Computed values

At the r2SCAN+D3(BJ)-ATM level, BaAu2O4 (space group I41/a) (remark: without LO-TO splitting) shows a highest Γ-point phonon frequency of 628 cm⁻¹.
According to r2SCAN+rVV10, SnBi<sub>3</sub> (space group R-3m, no. 166) (remark: doubtful: it includes the strain energy of another functional's geometry) has a formation enthalpy of 0.07 eV atom⁻¹.
At the optB88-vdW level, NbVAu2 (space group P4/mmm) (remark: without LO-TO splitting) shows a highest Γ-point phonon frequency of 198 cm⁻¹.
According to GGA-PBEsol, 2H-YCuO2 (space group P63/mmc) (+1.6% biaxial strain in the (10-10) plane) has a V/N of 15.3 Å³ per atom.
According to GGA-PBEsol, Pb<sub>3</sub>MgSe<sub>2</sub>Te<sub>2</sub> (space group R3m, no. 160) (remark: without LO-TO splitting) has a highest Γ-point phonon frequency of 209 cm⁻¹.
According to GFN1-xTB (tight binding), YGa<sub>6</sub>AlN<sub>8</sub> (space group P-42m, no. 111) has a G<sub>VRH</sub> of 37.75 GPa, a VRH Young's modulus of 100.7 GPa, a C<sub>11</sub> of 140.1 GPa, a C<sub>12</sub> of 78.69 GPa, a C<sub>13</sub> of 80.87 GPa and a C<sub>33</sub> of 150.9 GPa.
According to r2SCAN meta-GGA, Zr2ScPt3Pd3In3 (space group Imm2) has a mean nearest-neighbour (NN) distance of zirconium for a coordination number of 8 of 2.838 Å.
At the r2SCAN meta-GGA level, Pt<sub>2</sub>AuCu (space group P4/mmm, no. 123) shows a lattice parameter along the a axis of 2.786 Å, a length of lattice vector c of 7.677 Å, a volumetric mass density of 18.13 g/cm³ and a mean distance to the closest neighbouring atom of 2.662 Å.